Crystal, Space group, Theory, Volume [Å³/atom]
ordered BaS0.25Se0.75, No. 65, r2SCAN+SOC, 36